{"formula": "Zn₂SnO₄(101) [spinel (111)]/AlGaN₂(010) [wurtzite (10-10)] heterostructure", "xc": "r²SCAN+rVV10 with HSE06 band edges", "valence band offset (Zn₂SnO₄ relative to AlGaN₂) [eV]": -1.04, "conduction band offset (Zn₂SnO₄ relative to AlGaN₂) [eV]": -2.61}
{"formula": "BiInO₃(010)/CuInSe₂(110) heterostructure", "xc": "r²SCAN+rVV10 with HSE06 band edges", "valence band offset (BiInO₃ relative to CuInSe₂) [eV]": -1.66, "conduction band offset (BiInO₃ relative to CuInSe₂) [eV]": 1.44}
{"formula": "AlP(110)/SrTiO₃(100) heterostructure, lattice match 4", "xc": "r²SCAN+rVV10 with HSE06 band edges", "valence band offset (AlP relative to SrTiO₃) [eV]": 2.58, "conduction band offset (AlP relative to SrTiO₃) [eV]": 1.51}
{"formula": "cubic ZrO₂(111)/Cu₂O(111) heterostructure", "xc": "r²SCAN+rVV10 with HSE06 band edges", "valence band offset (ZrO₂ relative to Cu₂O) [eV]": -2.29, "conduction band offset (ZrO₂ relative to Cu₂O) [eV]": 0.756}
{"formula": "IrP₃(110)/InGaSb₂(100) [zincblende (110)] heterostructure", "xc": "r²SCAN+rVV10 with HSE06 band edges", "valence band offset (IrP₃ relative to InGaSb₂) [eV]": 0.417, "conduction band offset (IrP₃ relative to InGaSb₂) [eV]": 1.00}
{"formula": "HfSe₃(001)/Si₃Ge(112) [diamond structure (110)] heterostructure", "xc": "r²SCAN+rVV10 with HSE06 band edges", "valence band offset (HfSe₃ relative to Si₃Ge) [eV]": -0.386, "conduction band offset (HfSe₃ relative to Si₃Ge) [eV]": -0.384}
{"formula": "RbLuS₂(0001)/BaHfN₂(001) heterostructure", "xc": "r²SCAN+rVV10 with HSE06 band edges", "valence band offset (RbLuS₂ relative to BaHfN₂) [eV]": -0.355, "conduction band offset (RbLuS₂ relative to BaHfN₂) [eV]": 0.735}
{"formula": "tetragonal GeO₂(110)/AlWO₄(201̄) heterostructure", "xc": "r²SCAN+rVV10 with HSE06 band edges", "valence band offset (GeO₂ relative to AlWO₄) [eV]": -0.906, "conduction band offset (GeO₂ relative to AlWO₄) [eV]": 0.513}
{"formula": "CsAu(110)/InAs(110) heterostructure", "xc": "r²SCAN+rVV10 with HSE06 band edges", "valence band offset (CsAu relative to InAs) [eV]": -0.363, "conduction band offset (CsAu relative to InAs) [eV]": 0.416}
{"formula": "Pnma Ca2Ge(100) on F-43m AlSb(111)B, fit 2", "xc": "r²SCAN+rVV10 with HSE06 band edges", "valence band offset (Ca₂Ge relative to AlSb) [eV]": 0.756, "conduction band offset (Ca₂Ge relative to AlSb) [eV]": -0.104}
{"formula": "P4mm BaTiO3(100) on P-4m2 AlInAs2(100) [zincblende (110)]", "xc": "r²SCAN+rVV10 with HSE06 band edges", "valence band offset (BaTiO₃ relative to AlInAs₂) [eV]": -2.90, "conduction band offset (BaTiO₃ relative to AlInAs₂) [eV]": -1.01}
{"formula": "OsSi(110)/GaAs(110) heterostructure", "xc": "r²SCAN+rVV10 with HSE06 band edges", "valence band offset (OsSi relative to GaAs) [eV]": 0.760, "conduction band offset (OsSi relative to GaAs) [eV]": 0.248}